Calculated properties

Compound	Theory	Remark	Result
conversion of adsorbed CHCHCHCH(C)O and adsorbed oxygen into adsorbed CHCCHCH(C)O and adsorbed OH on Mo(111)	harmonic transition-state theory on optB88-vdW//rev-vdW-DF2	the same calculation in rev-vdW-DF2 missed its lab check on barriers	log10 of the forward rate constant in s⁻¹ (200 °C, per site at unit coverages) -4.2; log10 of the forward rate constant in s⁻¹ (300 °C, per site at unit coverages) -1.1; log10 of the forward rate constant in s⁻¹ (400 °C, per site at unit coverages) 1.0; log10 of the backward rate constant in s⁻¹ (300 °C, per site at unit coverages) 4.2
Ru(OH)* dissociation to RuO* + H* at the (0001) surface of ruthenium	harmonic transition-state theory on rev-vdW-DF2	this method missed its lab check on barriers	log10 of the forward rate constant in s⁻¹ (200 °C) 0.1; log10 of the forward rate constant in s⁻¹ (300 °C) 2.1; log10 of the forward rate constant in s⁻¹ (400 °C) 3.6; log10 of the backward rate constant in s⁻¹ (300 °C, per site at unit coverages) 3.0